Simulation summary

Within r2SCAN+D3(BJ)-ATM, orthorhombic MgRb2ICl3 [Immm, orthorhombic] (remark: doubtful: the cell and its end members may not have kept one structure) is found to have an excess enthalpy over a mechanical mixture of I4/mmm Rb2MgI4 and I4/mmm Rb2MgCl4 of 77.79 meV/atom.